First-principles data

amorphous SiO2 bearing 4.1 fluorine atoms per square nanometer, reaction F* + RuO4 → RuO4F* (bound by one of its O in the place of that F), supercell area 1.45 nm², p_gas = 10 Pa; transition-state theory on rev-vdW-DF2//r2SCAN+rVV10 (remark: this method missed its lab check on sticking probabilities; one patch of a glass that a learned potential made; the product can fall back, so it assumes a further step that takes 1 s; the product is barely a minimum; the saddle may be that of another motion; the slab has a lower form; with estimated vibrations); log10 of the site-normalised net rate (s⁻¹) at 150 °C, parallel reactions not considered: -26.8; log10 of the site-normalised net rate (s⁻¹) at 250 °C, parallel reactions not considered: -24.1; log10 of the site-normalised net rate (s⁻¹) at 350 °C, parallel reactions not considered: -22.2; log10 of the site-normalised net rate (s⁻¹) at 450 °C, parallel reactions not considered: -20.9
bare Mo(110), reaction C6H13* → C6H12 + H* at a full inhibitor layer of hexanethiol (bound by HexSH → C6H13* + S* + ½ H2; 2.6 per nm²), 1.54 nm² cell; transition-state theory on r2SCAN+rVV10 (remark: this method missed its lab check on layers' densities and losses; the loss may only thin the layer); log10 of the site-normalised net rate (s⁻¹) at 150 °C, parallel reactions not considered: 3.7; log10 of the site-normalised net rate (s⁻¹) at 250 °C, parallel reactions not considered: 6.6; log10 of the site-normalised net rate (s⁻¹) at 350 °C, parallel reactions not considered: 8.5; log10 of the site-normalised net rate (s⁻¹) at 450 °C, parallel reactions not considered: 9.8
a-Al2O3 (7.2 OH/nm²), reaction O-H* + MoCl5 → O-MoCl4* + HCl at a full inhibitor layer of ethanethiol (bound by EtSH + OH* → C2H5S* + H2O; 4.5 per nm²), supercell area 1.11 nm², p_gas = 10 Pa; transition-state theory on optB88-vdW//r2SCAN+rVV10 (remark: not checked against measurements; an unconfirmed saddle; one patch of a glass that a learned potential made; the slab has a lower form; with estimated vibrations); log10 of the site-normalised net rate (s⁻¹) at 250 °C, parallel reactions not considered: -12.0; log10 of the site-normalised net rate (s⁻¹) at 400 °C, parallel reactions not considered: -9.8; log10 of the site-normalised net rate (s⁻¹) at 550 °C, parallel reactions not considered: -8.5
bare (111) face of copper, reaction Hf(NMe2)4 → C8H23HfN4* + H* (by C-H scission; Hf(NMe2)4 = tetrakis(dimethylamido)hafnium) at a full inhibitor layer of butyl(dimethylamino)dimethylsilane (bound by SiMe2(nBu)(NMe2) → SiC8H20N* + ½ H2; 1.3 per nm²), supercell area 1.48 nm², p_gas = 10 Pa; transition-state theory on r2SCAN+rVV10 (remark: not checked against measurements; assumes that the H is carried off; with estimated vibrations); log10 of the site-normalised net rate (s⁻¹) at 150 °C, parallel reactions not considered: -11.7; log10 of the site-normalised net rate (s⁻¹) at 250 °C, parallel reactions not considered: -10.5; log10 of the site-normalised net rate (s⁻¹) at 350 °C, parallel reactions not considered: -9.7